AgAlTe2 (I-42d)
functional: hybrid DFT (HSE06)
theoretical least direct gap: 2.07 eV
experimental value: band gap = 2.27 eV